Simulation summary

Compound & Space group & Case & Method & Remark & Result \\
\hline
gas-phase reaction Al(OMe)3 + H2S → Al(OMe)2(SH) + MeOH & - & - & CCSD(T)//PBE0-D3(BJ) & not checked against measurements; the saddle lies below the separated products; the reactants first form a complex; the barrier from the reactants' complex may be much higher & single-step enthalpy barrier at 298 K from separated reactants -15.0 kJ/mol \\
a shorted capacitor of wurtzite AlN (0001) between Ru(0001) electrodes & - & 8 cation planes thick, hcp Ru strained to fit the film, abrupt single-domain model & TASK on r²SCAN+rVV10 geometries & not checked against measurements; sensitive to the k-mesh & out-of-plane electric field E_film (negative if opposed to the polarization P) 0.7 MV/cm \\
gaseous Re(OH)4 & - & name: tetrahydroxorhenium & B2GP-PLYP-D3(BJ)//ωB97X-D3(BJ) & not checked against measurements; a ground state's spin is unsure & EA (adiabatic) 1.58 eV; vertical electron detachment energy of the anion 2.03 eV \\
Si44N62H26 supercell representing amorphous SiN:H with 20 at% H & - & reaction Si-N + CH3OH → Si-OCH3 + H-N of one molecule with one Si-N bond, at one 1.79 Å bond picked for a low transition state and for a low product, with the attacked Si bonded to 1 H and 3 N, and the leaving N to 1 H and 2 Si at angles of 109° and 136° to the bond & r²SCAN+rVV10 & the glass is a bond-switching model; includes a lasting rearrangement of the glass & ΔE_ZPE (free gas + empty glass → pre-reactive complex) 0.07 eV \\
B1 magnesia & - & Sb_Mg defect, defect charge +3, conc. 1E20 cm-3, temp. 300 K, relaxation-time approx., w/o free-carrier scattering & HSE06 (partly with r²SCAN force constants) + T-matrix and Boltzmann transport & the same calculation in r2SCAN missed its lab check on dopants that give free carriers; the defect's scattering is probably a little low & ν at 50% cumulative κ_L 5.9 THz; MFP at the 50% point of the phonon thermal conductivity accumulation function 25 nm \\
quartz-type germania & - & Si_i defect & r2SCAN & a lower state may be missing; the spin is unsure & number of unpaired electrons per defect of charge 0 0.0 \\
InGaZnO4 (R3m) with Al on 25% of the In sites (3.1×10²¹ cm⁻³) & - & crystal with Ga and Zn in separate layers, periodic array of neutral dopants, at the undoped r2SCAN lattice, no spin-orbit coupling & HSE06 on r²SCAN geometries & not checked against measurements & Ω_cell × rms electron–dopant matrix element M_kk′ for k and k′ 1.12 Å⁻¹ apart at 2.69 eV from the band edge 20 eV Å³ \\
IGZO (InGaZnO4) & No. 10 & v_In-Si_Ga pair, ordered cation distribution, stable (not metastable) configuration for each charge state & HSE06 & the supercell may bias an open shell's anisotropy; not checked against measurements & (-1/-2) charge transition level above the VBM at -1.5% hydrostatic volume change 1.238 eV; (-1/-2) charge transition level above the VBM at +1.5% hydrostatic volume change 1.274 eV; (-1/-2) charge transition level above the VBM at -2% biaxial strain in the (001) plane 1.326 eV; (-1/-2) charge transition level above the VBM at +2% biaxial strain in the (001) plane 1.165 eV; (-1/-2) charge transition level above the VBM at -1% strain under uniaxial stress along [100] 1.275 eV; (-1/-2) charge transition level above the VBM at +1% strain under uniaxial stress along [100] 1.233 eV \\
hydroxylated wurtzite ZnO(10-10), with 3.0 terminal OH, 3.0 bridging OH and 3.0 H2O per nm² & - & band of the torsion of OH2 bonded to Zn (mixed with the bend of OH bonded to Zn; 4 modes per cell), 1.3 nm² cell & rev-vdW-DF2 & not checked against measurements & infrared intensity I_⊥ (per cell, field perpendicular to the surface plane) 25 km/mol \\
amorphous InZnO_x (In/Zn = 1/1) & - & O atom (bonded to 4 In; 3.31 Å from the defect) at interstitial H (charge -1; as a hydroxyl; nearest metals Zn at 2.7 Å, In at 2.7 Å, In at 2.8 Å, Zn at 2.8 Å and In at 3.0 Å) & r2SCAN & such values missed their lab check; a learned potential made the glass; it may ionize in a larger cell; metals trap two of the electrons, and in HSE06 such forms are almost never as stable as charge +1; includes a lasting rearrangement of the glass & ¹⁷O quadrupolar coupling constant C_Q 1.84 MHz; EFG asymmetry parameter η 0.28 \\
gaseous Ru(O)H2⁺ & - & quartet, rearranged, cation of: dihydridooxoruthenium & ωB97X-D3(BJ) & - & lowest Hirshfeld spin population on a single H atom -0.01; maximum Hirshfeld net spin (α − β) at any one hydrogen centre 0.03 \\
aqueous-phase H2O2 oxidation of the SiH(SiH3)2-SiH3 cluster model of Si at its Si-Si bond & - & 3 more waters included explicitly, 1 mol dm⁻³ etchant, oxidation proceeds stepwise & DLPNO-CCSD(T)/CBS//B3LYP-D4 plus ωB97M-V/SMD solvation & this method missed its lab check & ΔG of the reactant complex vs. separated reactants (25 °C) 31.7 kJ/mol; ΔG of the pre-cleavage intermediate measured from the separated reactants at 25 °C 119.2 kJ/mol; ΔG(TS2) vs. separated reactants (Si–O formation, Si–Si and O–O scission, H transfer, 25 °C) 137.5 kJ/mol; free energy of the product complex with respect to the isolated reactants at 25 °C -453.4 kJ/mol \\
gas-phase dissociative ionization e⁻ + PdMe2 → PdMe + CH3⁺ + 2 e⁻ & - & - & B2GP-PLYP-D3(BJ)//ωB97X-D3(BJ) & not checked against measurements & 0 K thermochemical limit for the reaction 12.03 eV \\
a-In–Ga–Zn–O with cation ratio In:Ga:Zn = 1:3:2 & - & O atom (bonded to 2 In and 1 Ga; 2.58 Å from the defect) at an O vacancy holding one H (charge -1; as H on metal; the missing O was bonded to 1 In and 2 Ga; nearest metals Ga at 1.8 Å, Ga at 2.0 Å, Ga at 2.8 Å, In at 3.0 Å and Zn at 3.3 Å) & r2SCAN & such values missed their lab check; a learned potential made the glass; metals trap two of the electrons, and in HSE06 such forms are almost never as stable as charge +1; includes a lasting rearrangement of the glass & ¹⁷O quadrupolar coupling constant C_Q 5.94 MHz; EFG asymmetry parameter η 0.38 \\
SiC/Rh(211) adsorption system & - & - & rev-vdW-DF2 & this method missed its lab check & ΔE_form with CH4, SiH4 and H2 gases as the energy reference -0.53 eV \\
lone nickel adatom on suspended monolayer 1H-WSe2 with a tungsten monovacancy & - & - & RPBE on r²SCAN+rVV10 geometries & not checked against measurements; the saddle is unconfirmed; assumes that the spin changes freely; leaving the opening costs more & activation energy for passing through the sheet from above, starting from the landing site 0.35 eV; crossing barrier from the lower face to the upper face, with the landed adatom as initial state 0.35 eV \\